Formula, System, Functional, Remark, Average interatomic distance in the bonds that stretch [angstrom]
α-cristobalite SiO2(101) with 4.9 single silanols per nm², "band of the free O-H stretch of hydrogen-bonded OH2 bonded to Y (one mode per cell) at the reacting site before the step Y-O-H* + HfCl4 → Y-O-HfCl3* + HCl (earlier: YCp3 binds at O-H and loses Cp as CpH, then H2O replaces the grafted group's Cp with OH, releasing CpH (twice)), 1.6 nm² cell", rev-vdW-DF2, "one OH had gained or lost an atom beforehand, which the equation doesn't show", 0.973